DFT results

| Formula | Symmetry | Method | Result |
|---|---|---|---|
| α′H-calcium orthosilicate | - | r2SCAN meta-GGA | zz component of the Si electric-field-gradient tensor in its principal axis system 0.75 ×10²¹ V/m²; η$_{Q}$(Si) 0.80 |
| monoclinic C$_{6}$H$_{20}$I$_{4}$N$_{2}$O$_{2}$Pb | P2$_{1}$/c, no. 14 | r2SCAN+rVV10 | zz component of the N electric-field-gradient tensor in its principal axis system -1.58 ×10²¹ V/m²; η$_{Q}$(N) 0.98; magnitude of the N quadrupole coupling constant 0.782 MHz; position of the highest-frequency peak in the nitrogen NQR spectrum 0.778 MHz; zz component of the Pb electric-field-gradient tensor in its principal axis system -18.1 ×10²¹ V/m²; η$_{Q}$(Pb) 0.13 |
| monoclinic Mg$_{2}$VCl$_{6}$ | C2/m, no. 12 | r2SCAN+U+rVV10 | zz component of the Mg electric-field-gradient tensor in its principal axis system 0.23 ×10²¹ V/m²; η$_{Q}$(Mg) 0.07; magnitude of the Mg quadrupole coupling constant 1.11 MHz; position of the highest-frequency peak in the magnesium NQR spectrum 0.332 MHz; zz component of the V electric-field-gradient tensor in its principal axis system -0.23 ×10²¹ V/m²; η$_{Q}$(V) 0.09 |
| trigonal InTiTaO$_{6}$ | P-31c, no. 163 | r2SCAN meta-GGA | zz component of the O electric-field-gradient tensor in its principal axis system 4.67 ×10²¹ V/m²; η$_{Q}$(O) 0.42; magnitude of the O quadrupole coupling constant 2.89 MHz; position of the highest-frequency peak in the oxygen NQR spectrum 0.840 MHz |
| tetragonal TiTa$_{4}$W$_{5}$ | P4/mmm, no. 123 | r2SCAN meta-GGA | zz component of the Ti electric-field-gradient tensor in its principal axis system 0.59 ×10²¹ V/m²; η$_{Q}$(Ti) 0.00; magnitude of the Ti quadrupole coupling constant 3.53 MHz; position of the highest-frequency peak in the titanium NQR spectrum 0.756 MHz |
| tetragonal CeBiNpN$_{2}$ | I4mm, no. 107 | r2SCAN meta-GGA | zz component of the Bi electric-field-gradient tensor in its principal axis system -63.2 ×10²¹ V/m²; η$_{Q}$(Bi) 0.00; magnitude of the Bi quadrupole coupling constant 644 MHz; position of the highest-frequency peak in the bismuth NQR spectrum 107 MHz |
| Au2GeBi | Pmmn | r2SCAN meta-GGA | zz component of the Ge electric-field-gradient tensor in its principal axis system -1.00 ×10²¹ V/m²; η$_{Q}$(Ge) 0.55; magnitude of the Ge quadrupole coupling constant 4.75 MHz; position of the highest-frequency peak in the germanium NQR spectrum 0.772 MHz; zz component of the Bi electric-field-gradient tensor in its principal axis system 9.90 ×10²¹ V/m²; η$_{Q}$(Bi) 0.66 |
| rhombohedral Rb$_{6}$PbBr$_{8}$ | R-3, no. 148 | r2SCAN+rVV10 | zz component of the Rb electric-field-gradient tensor in its principal axis system -1.52 ×10²¹ V/m²; η$_{Q}$(Rb) 0.95; magnitude of the Rb quadrupole coupling constant 4.90 MHz; position of the highest-frequency peak in the rubidium NQR spectrum 2.80 MHz; zz component of the Pb electric-field-gradient tensor in its principal axis system 1.65 ×10²¹ V/m²; η$_{Q}$(Pb) 0.00 |
| monoclinic Cu$_{2}$MnSnTeSe$_{3}$ | Cm, no. 8 | r2SCAN+rVV10 | zz component of the Cu electric-field-gradient tensor in its principal axis system -0.84 ×10²¹ V/m²; η$_{Q}$(Cu) 0.99; magnitude of the Cu quadrupole coupling constant 4.47 MHz; position of the highest-frequency peak in the copper NQR spectrum 2.57 MHz; zz component of the Mn electric-field-gradient tensor in its principal axis system 1.56 ×10²¹ V/m²; η$_{Q}$(Mn) 0.38 |
| La2Au4Al3Sn | P-4m2 | r2SCAN meta-GGA | zz component of the La electric-field-gradient tensor in its principal axis system 6.14 ×10²¹ V/m²; η$_{Q}$(La) 0.51; magnitude of the La quadrupole coupling constant 30.6 MHz; position of the highest-frequency peak in the lanthanum NQR spectrum 6.37 MHz; zz component of the Sn electric-field-gradient tensor in its principal axis system -9.23 ×10²¹ V/m²; η$_{Q}$(Sn) 0.00 |
| orthorhombic TiIr$_{3}$Zn$_{2}$ | Cmmm, no. 65 | r2SCAN meta-GGA | zz component of the Ti electric-field-gradient tensor in its principal axis system 0.36 ×10²¹ V/m²; η$_{Q}$(Ti) 0.34; magnitude of the Ti quadrupole coupling constant 2.14 MHz; position of the highest-frequency peak in the titanium NQR spectrum 0.453 MHz |
| Li3RuH7 | P42/mnm | r2SCAN meta-GGA | zz component of the Ru electric-field-gradient tensor in its principal axis system -8.87 ×10²¹ V/m²; η$_{Q}$(Ru) 0.12; magnitude of the Ru quadrupole coupling constant 98.7 MHz; position of the highest-frequency peak in the ruthenium NQR spectrum 29.5 MHz |